PBE+U run on CdCl2, sheet finished: electron affinity χ = 4.18 eV
r²SCAN+D3(BJ)-ATM run on NaNbCl6 (sodium hexachloroniobate(V)), ultrathin sheet, both in-plane lattice constants changed by +1.5% finished: electron affinity χ = 5.40 eV
PBE run on InI, sheet finished: electron affinity χ = 2.75 eV
r²SCAN+D3(BJ) run on GaS (gallium monosulfide), ultrathin sheet finished: electron affinity χ = 3.69 eV
HSE06@PBE run on Y2Se3 (diyttrium triselenide), ultrathin sheet finished: electron affinity χ = 4.20 eV
HSE06@PBE run on SnBiSbTe4, sheet finished: electron affinity χ = 4.25 eV
PBEsol run on HfSe2 (hafnium(IV) selenide), ultrathin sheet finished: electron affinity χ = 5.03 eV
r2SCAN run on ZrSnS4, ultrathin sheet, uniaxial ΔL/L_0 = +0.8% along the in-plane direction orthogonal to a shortest lattice vector finished: electron affinity χ = 6.28 eV
PBE run on In4TeS3, ultrathin sheet, both in-plane lattice constants changed by +1% (remark: doubtful) finished: electron affinity χ = 3.87 eV
HSE06 run on PbO, sheet, +6% uniaxial strain in its plane, at right angles to a shortest lattice vector finished: electron affinity χ = 1.73 eV
HSE06@PBE run on SnGeBi4Te8, ultrathin sheet, both in-plane lattice constants changed by +3.6% finished: electron affinity χ = 4.62 eV
PBE+D4 run on LiGaSSe, ultrathin sheet, using the InGaSSe cell parameters (remark: doubtful) finished: electron affinity χ = 3.15 eV
rSCAN run on Sb2Se2Te, ultrathin sheet (remark: doubtful) finished: electron affinity χ = 4.84 eV
PBE run on GaTe (gallium monotelluride), ultrathin sheet, using the GaSe cell parameters finished: electron affinity χ = 3.68 eV
AM05 run on ScInSe2Te, sheet (remark: doubtful) finished: electron affinity χ = 4.67 eV
HSEsol run on PtSe2, sheet finished: electron affinity χ = 4.29 eV
PBEsol run on WSe2, sheet finished: electron affinity χ = 3.46 eV
HSE06 run on Sc2BiSbSe4Te2, ultrathin sheet, both in-plane lattice constants changed by +1% (remark: doubtful) finished: electron affinity χ = 3.20 eV
optB86b-vdW run on Bi3SbTe6, sheet finished: electron affinity χ = 4.51 eV
HSE06@PBE run on W2MoS5Se, ultrathin sheet, uniaxially strained by +1% along a shortest lattice vector (remark: doubtful) finished: electron affinity χ = 3.73 eV
RPBE run on GeSb2Se4, sheet, +1% uniaxial strain in its plane, at right angles to a shortest lattice vector (remark: doubtful) finished: electron affinity χ = 4.66 eV
PBEsol run on HfSn2SSe5, ultrathin sheet, both in-plane lattice constants changed by +1.5% finished: electron affinity χ = 5.64 eV
HSE06@PBE run on Sn2AsPCl2, sheet (remark: doubtful) finished: electron affinity χ = 3.87 eV
HSE06 run on BiSbI6, ultrathin sheet, uniaxially strained by +1% along a shortest lattice vector finished: electron affinity χ = 3.96 eV